Calculated properties

Formula & Case & Theory & Remark & Result \\
\hline
m-HfO$_2$ (111) slab in vacuum (P21/c, 5 cation layers) & HF adsorbed on both faces, 1 per 49 Å² on each & r2SCAN+rVV10 & not checked against measurements; sensitive to the arrangement of H & magnitude of the difference between its faces' vacuum levels 0.00 eV; change in ionisation energy from the bare film (from the bulk band edge, mean of both faces) 0.37 eV \\
a free-standing (101) film of 5 cation layers cut from tetragonal (P42/nmc) Hf0.5Zr0.5O2 & indexed on a 3.6 × 3.6 × 5.2 Å cell, Hf and Zr in alternate planes, with 1 NH3 taken up on each face per 45 Å² cell & r2SCAN on r2SCAN+rVV10 geometries & not checked against measurements; it may have no barrier to the lower form; sensitive to the arrangement of H; only metastable & magnitude of the difference between its faces' vacuum levels 0.20 eV \\
free-standing (001) slab of tetragonal (P42/nmc) ZrO$_2$ with 6 cation layers & hkl in the 3.6 × 3.6 × 5.2 Å cell setting, 1 NH$_3$/26 Å² adsorbed on each face & r2SCAN+rVV10 & not checked against measurements; the film left that phase as it relaxed, and what it became depends on the search; sensitive to the arrangement of H & magnitude of the difference between its faces' vacuum levels 0.03 eV \\
a free-standing (110) film of 4 cation layers cut from rutile (P42/mnm) TiO2 & 2×1 cell, with 2 HCl taken up on each face per 38 Å² cell & PBEsol on r2SCAN+rVV10 geometries & not checked against measurements; sensitive to the arrangement of H & magnitude of the difference between its faces' vacuum levels 0.02 eV \\